Simulation summary

According to GGA-PBE, ZnHfF6 (Fm-3m) has an atomic volume of 16.8 Å^3/atom.